Compound  Space group  Functional  Electric field gradient V_zz at Ta [×10²¹ V/m²]  EFG asymmetry parameter η at the Ta site  Absolute value of eQV_zz/h at the tantalum nucleus [MHz]  Highest Ta NQR frequency [MHz]
TaPd5Al4  P4/mmm  DFT-r2SCAN  3.80  0.00  292  62.5